Computed values

Within GGA-PBEsol, Sc substituting for Mn in MnGaGe [P4/nmm] (1 in 8) is found to have a unit cell dimension a of 3.912 Å, a lattice parameter c of 5.890 Å, an average distance from the dopant site to its 12 nearest neighbors of 2.717 Å and a change in cell volume per atom of 4.258 %.
Within r²SCAN, Rb substituting for K in Ir2K3O6 [R-3, No. 148] (1 out of 12) is found to have a unit cell dimension a of 10.86 Å, a lattice parameter c of 10.60 Å, an average distance from the dopant site to its 6 nearest neighbors of 2.799 Å and a change in cell volume per atom of 0.851 %.
Ta substituting for Mo in a sheet of MoTe2 (1 in 12) was studied in r²SCAN, where its unit cell dimension a equals 3.570 Å, its thickness d from the bottommost to the topmost atom equals 3.619 Å, its average distance from the dopant site to its 6 nearest neighbors equals 2.772 Å and its ΔA_atom/A_atom equals 0.467 %.
Ge substituting for Ga in ZnGaAsS [R3m] (1 in 13) was studied in r²SCAN, where its unit cell dimension a equals 3.922 Å, its lattice parameter c equals 19.27 Å, its average distance from the dopant site to its 4 nearest neighbors equals 2.444 Å and its change in cell volume per atom equals 0.614 %.
Within r²SCAN, Zr_Pd (site 1 of 2) in D022 NbPd3 (1 in 27) is found to have a unit cell dimension a of 3.924 Å, a lattice parameter c of 8.040 Å, an average distance from the dopant site to its 12 nearest neighbors of 2.840 Å and a change in cell volume per atom of 1.357 %.
Within r²SCAN, Ti4RuNi3 [P4/mmm] is found to have a unit cell dimension a of 4.269 Å and a lattice parameter c of 5.987 Å.
Within r2SCAN+D3(BJ), O_N in rhombohedral Al2NP [#160] (1 in 7) is found to have a unit cell dimension a of 3.468 Å, a lattice parameter c of 17.22 Å, an average distance from the dopant site to its 4 nearest neighbors of 2.137 Å and a change in cell volume per atom of 1.007 %.
Within r²SCAN, TiNiAg [I4mm] is found to have a unit cell dimension a of 3.169 Å and a lattice parameter c of 8.656 Å.
Ta_Bi in trirutile Bi2MgO6 (1 in 8) was studied in r²SCAN, where its unit cell dimension a equals 4.831 Å, its lattice parameter c equals 9.683 Å, its average distance from the dopant site to its 6 nearest neighbors equals 2.000 Å and its change in cell volume per atom equals -1.286 %.
orthorhombic Cu3NiRu3 [#42] was studied in GGA-PBEsol, where its unit cell dimension a equals 3.732 Å, its b lattice parameter equals 3.731 Å, its lattice parameter c equals 24.55 Å, its density equals 10.73 g/cm3, its average nearest-neighbour interatomic distance equals 2.511 Å and its mean Ru–neighbor distance (12 nearest neighbors) equals 2.604 Å.
Within r²SCAN, Sr_Ca in tetragonal C2CaCoFe [#119] (1 in 5) is found to have a unit cell dimension a of 3.405 Å, a lattice parameter c of 10.11 Å, an average distance from the dopant site to its 22 nearest neighbors of 3.113 Å and a change in cell volume per atom of 1.875 %.
monoclinic Fe3Ni8Pt [#10] was studied in r²SCAN, where its unit cell dimension a equals 5.052 Å, its b lattice parameter equals 3.557 Å and its lattice parameter c equals 7.974 Å.
Within HSE, monoclinic Al4As4InSb [#8] is found to have a unit cell dimension a of 7.172 Å, a b lattice parameter of 4.142 Å, a lattice parameter c of 17.11 Å, a density of 4.250 g/cm3, an average nearest-neighbour interatomic distance of 2.494 Å and a mean In–neighbor distance (4 nearest neighbors) of 2.599 Å.
Sb_Si (8-fold site) in orthorhombic Ru5Si3 [#55] (1 in 12) was studied in r²SCAN, where its unit cell dimension a equals 5.291 Å, its b lattice parameter equals 9.880 Å, its lattice parameter c equals 4.035 Å, its average distance from the dopant site to its 8 nearest neighbors equals 2.566 Å and its change in cell volume per atom equals 2.530 %.
Within r²SCAN, Sn_In (site 4 of 4) in trigonal As3Ga2In4Sb3 [#156] (1 in 12) is found to have a unit cell dimension a of 4.403 Å, a lattice parameter c of 21.53 Å, an average distance from the dopant site to its 4 nearest neighbors of 2.739 Å and a change in cell volume per atom of 0.767 %.
Within r²SCAN, rhombohedral C3HfMoTa2 [#160] is found to have a unit cell dimension a of 3.120 Å and a lattice parameter c of 30.79 Å.
Within GGA-PBEsol, a (0001)-oriented film of CaY3 (about 11 Å thick ({0001} on the underlying hexagonal axes)) is found to have a unit cell dimension a of 7.266 Å, an average nearest-neighbour interatomic distance of 3.476 Å and a thickness d from the bottommost to the topmost atom of 8.800 Å.
Sc_Y in α-yttrium (1 in 36) was studied in r²SCAN, where its unit cell dimension a equals 3.675 Å, its lattice parameter c equals 5.674 Å, its average distance from the dopant site to its 12 nearest neighbors equals 3.571 Å and its change in cell volume per atom equals -0.758 %.
Mg_In (next to 2 As and 2 P) in monoclinic As2In5P2Sb [#8] (1 in 15) was studied in r²SCAN, where its unit cell dimension a equals 14.38 Å, its b lattice parameter equals 4.267 Å, its lattice parameter c equals 10.60 Å, its average distance from the dopant site to its 4 nearest neighbors equals 2.585 Å and its change in cell volume per atom equals -0.560 %.
Within r²SCAN, N_O (site 3 of 3) in monoclinic Cr3NaO8 [#12] (1 in 24) is found to have a unit cell dimension a of 8.480 Å, a b lattice parameter of 5.450 Å, a lattice parameter c of 6.801 Å, a d_avg (doped site to nearest atom) of 1.729 Å and a change in cell volume per atom of 0.288 %.
Within r²SCAN, tetragonal SnTi8 [#139] is found to have a unit cell dimension a of 8.948 Å and a lattice parameter c of 3.969 Å.
Within GGA-PBEsol, Cd_Cu in rhombohedral CuGdO3 [#167] (1 in 8) is found to have a unit cell dimension a of 5.515 Å, a lattice parameter c of 12.69 Å, an average distance from the dopant site to its 6 nearest neighbors of 2.175 Å and a change in cell volume per atom of 4.298 %.
Within HSE06+D3, monoclinic AtBrMg [#12] is found to have a unit cell dimension a of 15.00 Å, a b lattice parameter of 4.087 Å, a lattice parameter c of 6.961 Å, a density of 5.277 g/cm3, an average nearest-neighbour interatomic distance of 2.772 Å and a conventional-cell β of 112.1 degrees.
Within r²SCAN, Ga_Al (site 1 of 3) in monoclinic Al6HfMgN8 [#12] (1 in 12) is found to have a unit cell dimension a of 19.26 Å, a b lattice parameter of 2.952 Å, a lattice parameter c of 5.074 Å, an average distance from the dopant site to its 6 nearest neighbors of 2.088 Å and a change in cell volume per atom of 0.861 %.